{"formula": "tetragonal Cu8BaAs4", "sg": "I4/m", "xc": "DFT-r2SCAN", "shear modulus G [GPa]": 33.2, "Young modulus [GPa]": 88.2, "Poisson ratio (ν)": 0.33, "ρ [g cm⁻³]": 7.33, "bulk modulus of elasticity [GPa]": 86.2, "elastic anisotropy index Aᵁ": 0.76}
{"formula": "CrCo2Ni6", "sg": "Fmmm", "xc": "DFT-r2SCAN", "shear modulus G [GPa]": 107, "Young modulus [GPa]": 272, "Poisson ratio (ν)": 0.27, "ρ [g cm⁻³]": 8.93, "bulk modulus of elasticity [GPa]": 198, "elastic anisotropy index Aᵁ": 1.1}
{"formula": "Hf2Ni3CuIn2", "sg": "P3m1", "xc": "DFT-r2SCAN", "shear modulus G [GPa]": 63.4, "Young modulus [GPa]": 167, "Poisson ratio (ν)": 0.31, "ρ [g cm⁻³]": 10.8, "bulk modulus of elasticity [GPa]": 150, "elastic anisotropy index Aᵁ": 0.08}
{"formula": "monoclinic RuK2Rb2O4", "sg": "C2/m", "xc": "DFT-r2SCAN", "shear modulus G [GPa]": 12.1, "Young modulus [GPa]": 32.5, "Poisson ratio (ν)": 0.34, "ρ [g cm⁻³]": 3.81, "bulk modulus of elasticity [GPa]": 31.5, "elastic anisotropy index Aᵁ": 8.1}
{"formula": "triclinic sodium metaphosphate (NaPO3)", "sg": "P-1", "xc": "DFT-r2SCAN", "shear modulus G [GPa]": 27.7, "Young modulus [GPa]": 69.9, "Poisson ratio (ν)": 0.26, "ρ [g cm⁻³]": 2.69, "bulk modulus of elasticity [GPa]": 45.6, "elastic anisotropy index Aᵁ": 1.0, "lab value": "NaPO3 (phase not stated): density 2.48 g/cm³ (288 to 298 K)"}
{"formula": "orthorhombic Ru2CaGeN", "sg": "Cmcm", "xc": "DFT-r2SCAN", "shear modulus G [GPa]": 62.1, "Young modulus [GPa]": 165, "Poisson ratio (ν)": 0.33, "ρ [g cm⁻³]": 7.08, "bulk modulus of elasticity [GPa]": 152, "elastic anisotropy index Aᵁ": 0.46}
{"formula": "hexagonal SnCoSc3", "sg": "P63/mmc", "xc": "DFT-r2SCAN", "shear modulus G [GPa]": 46.1, "Young modulus [GPa]": 114, "Poisson ratio (ν)": 0.23, "ρ [g cm⁻³]": 4.97, "bulk modulus of elasticity [GPa]": 70.5, "elastic anisotropy index Aᵁ": 0.06}
{"formula": "pyrochlore ytterbium digermanate", "xc": "DFT-r2SCAN", "shear modulus G [GPa]": 128, "Young modulus [GPa]": 322, "Poisson ratio (ν)": 0.26, "ρ [g cm⁻³]": 8.44, "bulk modulus of elasticity [GPa]": 221, "elastic anisotropy index Aᵁ": 0.02}
{"formula": "tetragonal AgPdScY", "sg": "P4mm", "xc": "DFT-r2SCAN", "shear modulus G [GPa]": 27.2, "Young modulus [GPa]": 74.3, "Poisson ratio (ν)": 0.36, "ρ [g cm⁻³]": 6.98, "bulk modulus of elasticity [GPa]": 91.5, "elastic anisotropy index Aᵁ": 0.25}
{"formula": "orthorhombic Zr3As2", "sg": "Pnma", "xc": "DFT-r2SCAN", "shear modulus G [GPa]": 67.1, "Young modulus [GPa]": 172, "Poisson ratio (ν)": 0.28, "ρ [g cm⁻³]": 6.96, "bulk modulus of elasticity [GPa]": 133, "elastic anisotropy index Aᵁ": 0.45}
{"formula": "tetragonal Sc6C2Bi3", "sg": "I4/mmm", "xc": "DFT-r2SCAN", "shear modulus G [GPa]": 44.6, "Young modulus [GPa]": 112, "Poisson ratio (ν)": 0.25, "ρ [g cm⁻³]": 6.37, "bulk modulus of elasticity [GPa]": 75.3, "elastic anisotropy index Aᵁ": 0.50}
{"formula": "trigonal lithium strontium orthosilicate (Li2SrSiO4)", "sg": "P3121", "xc": "DFT-r2SCAN", "shear modulus G [GPa]": 61.6, "Young modulus [GPa]": 152, "Poisson ratio (ν)": 0.24, "ρ [g cm⁻³]": 3.56, "bulk modulus of elasticity [GPa]": 95.8, "elastic anisotropy index Aᵁ": 0.11}
{"formula": "Sc5AgGa4", "sg": "P4/mmm", "xc": "DFT-r2SCAN", "shear modulus G [GPa]": 37.5, "Young modulus [GPa]": 98.0, "Poisson ratio (ν)": 0.31, "ρ [g cm⁻³]": 5.37, "bulk modulus of elasticity [GPa]": 85.1, "elastic anisotropy index Aᵁ": 3.6}
{"formula": "RhPS", "sg": "Pca21", "xc": "DFT-r2SCAN", "shear modulus G [GPa]": 113, "Young modulus [GPa]": 278, "Poisson ratio (ν)": 0.23, "ρ [g cm⁻³]": 6.06, "bulk modulus of elasticity [GPa]": 170, "elastic anisotropy index Aᵁ": 0.35, "lab value": "RhPS (pyrite type): density 6.14 g/cm³ (298 K, X-ray density)"}
{"formula": "monoclinic Pt8SrP2", "sg": "C2/m", "xc": "DFT-r2SCAN", "shear modulus G [GPa]": 57.8, "Young modulus [GPa]": 158, "Poisson ratio (ν)": 0.36, "ρ [g cm⁻³]": 15.7, "bulk modulus of elasticity [GPa]": 190, "elastic anisotropy index Aᵁ": 0.32}
{"formula": "orthorhombic silver aluminum oxide (AgAlO2)", "sg": "Pna21", "xc": "DFT-r2SCAN", "shear modulus G [GPa]": 32.0, "Young modulus [GPa]": 88.3, "Poisson ratio (ν)": 0.38, "ρ [g cm⁻³]": 5.44, "bulk modulus of elasticity [GPa]": 119, "elastic anisotropy index Aᵁ": 0.21}
{"formula": "orthorhombic SnCoEr", "sg": "Pnma", "xc": "DFT-r2SCAN", "shear modulus G [GPa]": 51.5, "Young modulus [GPa]": 127, "Poisson ratio (ν)": 0.24, "ρ [g cm⁻³]": 9.36, "bulk modulus of elasticity [GPa]": 79.3, "elastic anisotropy index Aᵁ": 0.20}
{"formula": "tetragonal AgY5Si2", "sg": "I4/mcm", "xc": "DFT-r2SCAN", "shear modulus G [GPa]": 31.7, "Young modulus [GPa]": 81.9, "Poisson ratio (ν)": 0.29, "ρ [g cm⁻³]": 4.99, "bulk modulus of elasticity [GPa]": 65.9, "elastic anisotropy index Aᵁ": 0.34}
{"formula": "Nd2MoO6", "sg": "I41/acd", "xc": "DFT-r2SCAN", "shear modulus G [GPa]": 51.4, "Young modulus [GPa]": 134, "Poisson ratio (ν)": 0.30, "ρ [g cm⁻³]": 6.21, "bulk modulus of elasticity [GPa]": 113, "elastic anisotropy index Aᵁ": 0.13}
{"formula": "tetragonal Zn2Ir2Co2TaTi", "sg": "P-4m2", "xc": "DFT-r2SCAN", "shear modulus G [GPa]": 76.1, "Young modulus [GPa]": 204, "Poisson ratio (ν)": 0.34, "ρ [g cm⁻³]": 13, "bulk modulus of elasticity [GPa]": 213, "elastic anisotropy index Aᵁ": 2.0}
{"formula": "orthorhombic ZrGeTe4", "sg": "Cmc21", "xc": "r2SCAN+rVV10", "shear modulus G [GPa]": 20.0, "Young modulus [GPa]": 48.6, "Poisson ratio (ν)": 0.21, "ρ [g cm⁻³]": 6.23, "bulk modulus of elasticity [GPa]": 25.6, "elastic anisotropy index Aᵁ": 0.94}
{"formula": "rhombohedral PuPa3Cs2O12", "sg": "R-3m", "xc": "DFT-r2SCAN", "shear modulus G [GPa]": 38.8, "Young modulus [GPa]": 98.3, "Poisson ratio (ν)": 0.27, "ρ [g cm⁻³]": 6.43, "bulk modulus of elasticity [GPa]": 70.4, "elastic anisotropy index Aᵁ": 0.31}
{"formula": "hexagonal BiInPt2", "sg": "P-6m2", "xc": "DFT-r2SCAN", "shear modulus G [GPa]": 39.8, "Young modulus [GPa]": 108, "Poisson ratio (ν)": 0.36, "ρ [g cm⁻³]": 13.8, "bulk modulus of elasticity [GPa]": 125, "elastic anisotropy index Aᵁ": 1.3}
{"formula": "monoclinic Ag2TeSe2", "sg": "C2/m", "xc": "r2SCAN+rVV10", "shear modulus G [GPa]": 10.4, "Young modulus [GPa]": 29.6, "Poisson ratio (ν)": 0.42, "ρ [g cm⁻³]": 6.95, "bulk modulus of elasticity [GPa]": 58.4, "elastic anisotropy index Aᵁ": 8.7}
{"formula": "orthorhombic LiMnF4·H2O", "sg": "Pnma", "xc": "r2SCAN+U", "shear modulus G [GPa]": 30.7, "Young modulus [GPa]": 76.0, "Poisson ratio (ν)": 0.24, "ρ [g cm⁻³]": 2.93, "bulk modulus of elasticity [GPa]": 46.7, "elastic anisotropy index Aᵁ": 0.69}
{"formula": "monoclinic W4Nb", "sg": "C2/m", "xc": "DFT-r2SCAN", "shear modulus G [GPa]": 134, "Young modulus [GPa]": 348, "Poisson ratio (ν)": 0.30, "ρ [g cm⁻³]": 16.9, "bulk modulus of elasticity [GPa]": 289, "elastic anisotropy index Aᵁ": 0.09}
{"formula": "tetragonal ZnPt9Fe2", "sg": "P4/mmm", "xc": "DFT-r2SCAN", "shear modulus G [GPa]": 92.5, "Young modulus [GPa]": 246, "Poisson ratio (ν)": 0.33, "ρ [g cm⁻³]": 18.2, "bulk modulus of elasticity [GPa]": 245, "elastic anisotropy index Aᵁ": 0.35}
{"formula": "Mg6In2Sn", "sg": "P42/mnm", "xc": "DFT-r2SCAN", "shear modulus G [GPa]": 17.5, "Young modulus [GPa]": 46.5, "Poisson ratio (ν)": 0.33, "ρ [g cm⁻³]": 4.00, "bulk modulus of elasticity [GPa]": 45.1, "elastic anisotropy index Aᵁ": 0.03}
{"formula": "cubic TlNaRb2F6", "sg": "Fm-3m", "xc": "DFT-r2SCAN", "shear modulus G [GPa]": 22.3, "Young modulus [GPa]": 56.9, "Poisson ratio (ν)": 0.28, "ρ [g cm⁻³]": 5.01, "bulk modulus of elasticity [GPa]": 42.4, "elastic anisotropy index Aᵁ": 0.35}
{"formula": "tetragonal Bi3Ca6O2", "sg": "I4/mmm", "xc": "r2SCAN+rVV10", "shear modulus G [GPa]": 21.7, "Young modulus [GPa]": 56.7, "Poisson ratio (ν)": 0.31, "ρ [g cm⁻³]": 5.27, "bulk modulus of elasticity [GPa]": 49.6, "elastic anisotropy index Aᵁ": 2.1}
{"formula": "orthorhombic GaInZnZr", "sg": "Pmmm", "xc": "DFT-r2SCAN", "shear modulus G [GPa]": 61.6, "Young modulus [GPa]": 154, "Poisson ratio (ν)": 0.25, "ρ [g cm⁻³]": 7.75, "bulk modulus of elasticity [GPa]": 101, "elastic anisotropy index Aᵁ": 0.01}
{"formula": "SrAuZn2Si", "sg": "I4mm", "xc": "DFT-r2SCAN", "shear modulus G [GPa]": 39.5, "Young modulus [GPa]": 101, "Poisson ratio (ν)": 0.28, "ρ [g cm⁻³]": 7.41, "bulk modulus of elasticity [GPa]": 77.5, "elastic anisotropy index Aᵁ": 0.24}